Crystal & Symmetry & Method & Remark & net magnetization [Bohr magnetons per atom] \\
\hline
Y2Ni2I & P6_3/mmc & r2SCAN & the magnetic order is undecided & 0.0 \\
Li3PSe4 & Pmn21 & r2SCAN & - & 0.0 \\
LiCdAl3As4 & P-43m & r2SCAN+rVV10 & - & 0.0 \\
SrLa3Al2Ir2O12 & R-3 & r2SCAN & - & 0.0 \\
SrSn5As4 & P2/m & r2SCAN & - & 0.0 \\
Zr5Pt2In4 & Cmmm & r2SCAN & - & 0.0 \\
Mo4TcAs4 & I4/m & r2SCAN+rVV10 & - & 0.0 \\
Zn2AsBr & Pbam & r2SCAN+rVV10 & - & 0.0 \\
Sc6Ta3C8Br & P6_3/mmc & r2SCAN & - & 0.0 \\
KLiAgAsSe2S2 & C2 & r2SCAN+rVV10 & - & 0.0 \\
LiCrSiO4 & Pnma & HSE06 & the magnetic order is undecided & 0.0 \\
Pd2S3 & Pmmn & vdW-DF3-opt2 & - & 0.0 \\
BaSrCoUO6 & P-1 & r2SCAN+U & - & 0.0 \\
CsPb10ScHfO24 & Cm & r2SCAN+rVV10 & - & 0.0 \\
Mg4Te2SeS & I-42m & r2SCAN+rVV10 & - & 0.0 \\
La7Pt4Sn2 & I4cm & r2SCAN & - & 0.0 \\